Calculated properties

r2SCAN predicts that cubic Fe$_{3}$RuN (Pm$\bar{3}$m) has an energy of formation of 0.04 eV per atom.
r2SCAN+rVV10 predicts that orthorhombic ZnAl$_{2}$GeN$_{4}$ (Cmc2$_{1}$) has an energy of formation of -1.02 eV per atom.
r2SCAN gives trigonal YCuSeS (P3m1) an energy of formation of -1.52 eV per atom.
r2SCAN+rVV10 predicts that monoclinic LiBO$_{2}$ (lithium metaborate) (C2) has an energy of formation of -2.53 eV per atom. In experiments on LiBO2 (P21/c), the formation enthalpy is -1032.2 kJ/mol (298.15 K).